Simulation summary

formula & space group & case & theory & remark & result \\
\hline
Ba2AlSi3 & Imm2 & - & optB88-vdW & - & electronic density of states near the Fermi level (within about 0.2 eV) 0.471 states/eV per atom \\
GaSi$_5$ & P-6m2 & - & DFT (PBEsol) & - & electronic density of states near the Fermi level (within about 0.2 eV) 0.436 states/eV per atom; orientationally averaged unscreened plasma frequency 13.19 eV; intraband plasma frequency ω$_p$ (E ∥ ab) 14.23 eV; Drude ħω_p (c-axis component) 10.79 eV; ρ$_{0λ}$ averaged over transport directions 4.661 10⁻¹⁶ Ω m²; resistivity–mean free path product in the basal plane 4.116 10⁻¹⁶ Ω m² \\
Zn$_2$Ag$_2$LaMg & P-3m1 & - & rSCAN & - & electronic density of states near the Fermi level (within about 0.2 eV) 0.649 states/eV per atom \\
cubic MoBaO$_3$ & - & -1% strain applied along the [111] axis & DFT-LDA & - & electronic density of states near the Fermi level (within about 0.2 eV) 0.378 states/eV per atom \\
PbGe$_5$Si$_2$ & P3m1 & - & r2SCAN-L & - & electronic density of states near the Fermi level (within about 0.2 eV) 0.120 states/eV per atom \\
TaWGeSi3 & P4mm & -1.6% biaxial strain in the (100) plane & DFT (PBEsol) & - & electronic density of states near the Fermi level (within about 0.2 eV) 0.233 states/eV per atom; strain energy E$_s$ 8.931 meV per atom; mean in-plane stress σ$_∥$ (positive = tensile) -6.654 GPa \\
GaRh$_2$Mg & Fm-3m & - & HSEsol & - & electronic density of states near the Fermi level (within about 0.2 eV) 0.221 states/eV per atom; average Fermi velocity 10.24 10⁵ m/s \\
LaYBi2 & R-3m & -1% biaxial strain in the (10-10) plane & DFT (PBEsol) & - & electronic density of states near the Fermi level (within about 0.2 eV) 0.164 states/eV per atom; average Fermi velocity 6.138 10⁵ m/s; strain energy E$_s$ 1.754 meV per atom; mean in-plane stress σ$_∥$ (positive = tensile) -0.871 GPa \\
ReNbTa$_2$ & Fm-3m & - & DFT (PBEsol) & - & electronic density of states near the Fermi level (within about 0.2 eV) 0.729 states/eV per atom; average Fermi velocity 6.459 10⁵ m/s; orientationally averaged unscreened plasma frequency 7.721 eV; ρ$_{0λ}$ averaged over transport directions 6.466 10⁻¹⁶ Ω m² \\
AlCu$_2$AgS$_4$ & I-42m & - & PBEsol+D3(BJ) & - & electronic density of states near the Fermi level (within about 0.2 eV) 0.692 states/eV per atom \\
Au$_4$Si & I-42m & -4.5% axial strain along [110] at fixed cross-section & r2SCAN meta-GGA & - & electronic density of states near the Fermi level (within about 0.2 eV) 0.109 states/eV per atom; strain energy E$_s$ 16.07 meV per atom; uniaxial stress σ (positive in tension) -7.059 GPa \\
V5Ru & Cmmm & +1.5% biaxial strain in the (100) plane & optB88-vdW & - & electronic density of states near the Fermi level (within about 0.2 eV) 0.977 states/eV per atom \\
ZrPt$_2$S$_4$Te$_2$ & P3m1 & using the Hf$_2$ZrS$_4$Te$_2$ cell parameters & optB88-vdW & - & electronic density of states near the Fermi level (within about 0.2 eV) 0.205 states/eV per atom \\
Sc$_4$As$_3$S & Cmmm & - & vdW-DF-C09 & - & electronic density of states near the Fermi level (within about 0.2 eV) 0.240 states/eV per atom \\
Cu$_8$Ag & I4/mmm & +2.4% biaxial strain in (001), no Poisson relaxation & DFT (PBEsol) & doubtful: the k-mesh, or the interpolation on it, may be too coarse & electronic density of states near the Fermi level (within about 0.2 eV) 0.308 states/eV per atom \\
Hf2MoAu & P4/mmm & - & DFT (PBEsol) & - & electronic density of states near the Fermi level (within about 0.2 eV) 0.751 states/eV per atom; average Fermi velocity 4.243 10⁵ m/s \\
Hf3VN4 & Pmm2 & - & OFR2 & - & electronic density of states near the Fermi level (within about 0.2 eV) 0.462 states/eV per atom \\
InAgZr & P6$_3$/mmc & - & r2SCAN+SOC & - & electronic density of states near the Fermi level (within about 0.2 eV) 0.744 states/eV per atom \\
BiEu$_2$Sb$_2$ & Immm & - & HSE06 hybrid DFT & - & electronic density of states near the Fermi level (within about 0.2 eV) 0.350 states/eV per atom; spin polarization around the Fermi energy 7.94 %; largest local magnetic moment (spin contribution) 6.994 μ_B \\
BiAu$_2$Ni$_3$ & P-6m2 & - & DFT (PBEsol) & - & electronic density of states near the Fermi level (within about 0.2 eV) 0.841 states/eV per atom; arithmetic mean of the Voigt and Reuss shear moduli 41.48 GPa; Young's modulus (Voigt–Reuss–Hill average) 113.1 GPa; single-crystal elastic constant C11 215.9 GPa; single-crystal elastic constant C12 118.5 GPa; single-crystal elastic constant C13 93.72 GPa \\
AlGaZn$_2$Ca & I-4m2 & - & r2SCAN meta-GGA & - & electronic density of states near the Fermi level (within about 0.2 eV) 0.324 states/eV per atom; orientationally averaged unscreened plasma frequency 6.439 eV; intraband plasma frequency ω$_p$ (E ∥ ab) 6.697 eV; Drude ħω_p (c-axis component) 5.888 eV; ρ$_{0λ}$ averaged over transport directions 11.61 10⁻¹⁶ Ω m²; resistivity–mean free path product in the basal plane 11.04 10⁻¹⁶ Ω m² \\
CuAuV$_2$ & P4/mmm & - & r2SCAN+SOC & - & electronic density of states near the Fermi level (within about 0.2 eV) 1.012 states/eV per atom; average Fermi velocity 3.147 10⁵ m/s \\
Mn$_2$CaP$_2$ & P-3m1 & - & MVS & - & electronic density of states near the Fermi level (within about 0.2 eV) 0.580 states/eV per atom; spin polarization around the Fermi energy -18.06 %; largest local magnetic moment (spin contribution) 2.642 μ_B \\
ReSnS$_2$Se$_2$ & P-6m2 & - & rVV10 & - & electronic density of states near the Fermi level (within about 0.2 eV) 0.487 states/eV per atom; single-crystal elastic constant C11 116.3 GPa; single-crystal elastic constant C12 74.36 GPa; single-crystal elastic constant C13 13.84 GPa; single-crystal elastic constant C33 56.42 GPa; single-crystal elastic constant C44 -10.52 GPa \\
Au$_2$TiMgSi$_2$ & P-6m2 & - & DFT (PBEsol) & - & electronic density of states near the Fermi level (within about 0.2 eV) 0.427 states/eV per atom; spin polarization around the Fermi energy 15.61 %; arithmetic mean of the Voigt and Reuss shear moduli 62.86 GPa; Young's modulus (Voigt–Reuss–Hill average) 161.5 GPa; single-crystal elastic constant C11 236.0 GPa; single-crystal elastic constant C12 121.3 GPa \\
NbSnSSe3 & P3m1 & - & r2SCAN+rVV10 & - & electronic density of states near the Fermi level (within about 0.2 eV) 0.621 states/eV per atom \\
PtCuAl4 & R-3m & - & r2SCAN meta-GGA & - & electronic density of states near the Fermi level (within about 0.2 eV) 0.331 states/eV per atom; orientationally averaged unscreened plasma frequency 7.477 eV; intraband plasma frequency ω$_p$ (E ∥ ab) 7.672 eV; Drude ħω_p (c-axis component) 7.070 eV; ρ$_{0λ}$ averaged over transport directions 9.251 10⁻¹⁶ Ω m²; resistivity–mean free path product in the basal plane 8.774 10⁻¹⁶ Ω m² \\
D022 Pd$_3$Nb & I4/mmm & [110], [001] shear strain component = +3.6% & optB86b-vdW & - & electronic density of states near the Fermi level (within about 0.2 eV) 0.486 states/eV per atom; average Fermi velocity 4.487 10⁵ m/s; strain energy E$_s$ 7.167 meV per atom; τ 4.192 GPa \\
MoV$_3$Si$_2$ & Cmmm & - & HSE06 hybrid DFT & - & electronic density of states near the Fermi level (within about 0.2 eV) 0.534 states/eV per atom \\
Al$_4$RhCu$_3$ & Cmmm & - & HISS & - & electronic density of states near the Fermi level (within about 0.2 eV) 0.153 states/eV per atom \\
rock-salt ZrN & Fm-3m & - & DFT-LDA & - & electronic density of states near the Fermi level (within about 0.2 eV) 0.318 states/eV per atom; average Fermi velocity 10.55 10⁵ m/s \\
In$_2$Te & Cmcm & (100) biaxial strain, ε = +1% & HSE06 hybrid DFT & - & electronic density of states near the Fermi level (within about 0.2 eV) 0.287 states/eV per atom; strain energy E$_s$ 0.838 meV per atom; mean in-plane stress σ$_∥$ (positive = tensile) 0.456 GPa \\